DFT results

HSE06 gives Sb_In× in rhombohedral ordered In₀.₂₅Al₀.₇₅As₀.₅Sb₀.₅ (No. 160) (32-atom supercell) a calculated gap between the highest occupied and lowest unoccupied levels of 0.081 eV, a net μ_spin per cell of 0.000 μ_B and a max. atomic spin moment ms of 0.000 μ_B.
DD-RSH-CAM gives a neutral C-on-N antisite in Al4CN2O (I-42m) (40-atom cell) a calculated gap between the highest occupied and lowest unoccupied levels of 1.962 eV, a net μ_spin per cell of 1 μ_B and a max. atomic spin moment ms of 0.396 μ_B.
r2SCAN gives Se_Sn× (site 2 of 2) in trigonal ordered Pb₂SnSe₂.₅Te₀.₅ (No. 156) (36-atom supercell) (remark: doubtful) a calculated gap between the highest occupied and lowest unoccupied levels of 0.253 eV.
HSE06 predicts that Bi_Sn (next to 3 Ge and 1 Si) in monoclinic Sn₂Ge₇Si₃ (No. 8) (1-in-6 replacement) has a calculated gap between the highest occupied and lowest unoccupied levels of 0.000 eV.
SOGGA gives a neutral Sn vacancy (site 1 of 2) in PbCdSn2Te4 (P2/m) (32-atom cell) a calculated gap between the highest occupied and lowest unoccupied levels of 0.000 eV.
HSE06 predicts that Cd_Nb in monoclinic NbLaBa₂O₆ (No. 12) (1-in-4 replacement) has a calculated gap between the highest occupied and lowest unoccupied levels of 0.000 eV.
r2SCAN predicts that Br_O (site 3 of 3) in orthorhombic MgSeO₄ (No. 62) (1-in-32 replacement) has a calculated gap between the highest occupied and lowest unoccupied levels of 0.933 eV.
AM05 predicts that Ge substituting for Sb (next to 2 Al and 2 In) in InAl3AsSb3 (Pm) (1 in 12) has a calculated gap between the highest occupied and lowest unoccupied levels of 0.000 eV.
HSE06 gives orthorhombic Al₂Ga₃CuO₈ (No. 44) a calculated gap between the highest occupied and lowest unoccupied levels of 1.152 eV.
r2SCAN+D4 gives Au_Hg in orthorhombic ordered Hg₀.₂₅Zn₀.₇₅O (No. 31) (1-in-4 replacement) a calculated gap between the highest occupied and lowest unoccupied levels of 0.090 eV.
PBEsol gives Cl_Se (site 1 of 3) in monoclinic ordered Cd₀.₅Hg₀.₅S₀.₂₅Se₀.₇₅ (No. 6) (1-in-12 replacement) a calculated gap between the highest occupied and lowest unoccupied levels of 0.000 eV.
LDA gives V_As× (site 1 of 3) in orthorhombic ordered In₀.₅Ga₀.₅As₀.₅Sb₀.₅ (No. 25) (24-atom supercell) a calculated gap between the highest occupied and lowest unoccupied levels of 0.000 eV.
HISS predicts that Se substituting for S (site 1 of 3) in Cu2ZnSnS4 (Pmn21) (1 in 16) has a calculated gap between the highest occupied and lowest unoccupied levels of 1.659 eV.
HSE06 predicts that Te_Si in SrSi2-type BaSi₂ (1-in-16 replacement) has a calculated gap between the highest occupied and lowest unoccupied levels of 0.027 eV.
GFN1-xTB (tight binding) predicts that Sb_Sn in monoclinic SnTi₂ZrS₈ (No. 10) (1-in-4 replacement) has a calculated gap between the highest occupied and lowest unoccupied levels of 0.000 eV.
HISS gives tetragonal TaP (No. 109) a calculated gap between the highest occupied and lowest unoccupied levels of 0.000 eV.
DD-r2SCANH gives Sn substituting for Mo in 2H-MoSe2 (P63/mmc) (1 in 8) (remark: doubtful) a calculated gap between the highest occupied and lowest unoccupied levels of 0.128 eV.
PBEsol gives V_In× (site 6 of 7) in triclinic In₇P₂As₂Sb₃ (No. 1) (28-atom supercell) a calculated gap between the highest occupied and lowest unoccupied levels of 0.000 eV.
LDA gives N_C× in monoclinic PbC₂N₂S₂ (No. 15) (28-atom supercell) a calculated gap between the highest occupied and lowest unoccupied levels of 0.142 eV.
r2SCAN gives V_As× (next to 3 Al and 1 Ga) in trigonal ordered Ga₀.₂₅Al₀.₇₅P₀.₂₅As₀.₇₅ (No. 156) (32-atom supercell) a calculated gap between the highest occupied and lowest unoccupied levels of 0.000 eV.
r2SCANh predicts that monoclinic V₃Ba₂O₉ (No. 4) has a calculated gap between the highest occupied and lowest unoccupied levels of 2.136 eV and a max. atomic spin moment ms of 0.787 μ_B.
HSE06 gives rhombohedral TiIn₃Sc₃Se₈ (No. 166) a calculated gap between the highest occupied and lowest unoccupied levels of 0.180 eV.
PBEsol predicts that a neutral P vacancy (site 5 of 5) in Ga8P5As3 (P1) (32-atom cell) has a calculated gap between the highest occupied and lowest unoccupied levels of 0.000 eV.
PBEsol gives V_In× (site 7 of 7) in rhombohedral In₇PAs₄Sb₂ (No. 160) (42-atom supercell) (remark: doubtful: it relaxed to a cell whose proportions differ from the given one's by over 8%) a calculated gap between the highest occupied and lowest unoccupied levels of 0.000 eV.